Calculated properties

BLYP gives the ferroelectric sodium nitrite (010) surface (5.4 Å film) an electron affinity of 3.4 eV.
PBEsol gives the ilmenite-type magnesium metasilicate (11-20) surface (7.1 Å film) an electron affinity of 3.0 eV.
B3LYP gives the monoclinic hafnium titanate (100) surface (C2/m) (6.1 Å film) an electron affinity of 3.0 eV.
LDA predicts that the trigonal GaInCu2O4 (11-20) surface (P-3m1) (6.3 Å film) has an electron affinity of 4.8 eV.
HSE06 gives a slab model of the (001) surface of SnGeO4 (about 8 Å thick ({101} on the underlying tetragonal axes), with Se for the outermost O) an electron affinity of 5.1 eV.
HSE06 gives the (11-20) surface of B2NP (P3m1) (5.8 Å film) an electron affinity of 4.0 eV.
PBEsol gives a sheet of Mo3Se2S4 an electron affinity of 4.2 eV.
LAK predicts that a free-standing 2D crystal of InBi2SbS2Te4 (remark: doubtful) has an electron affinity of 4.1 eV.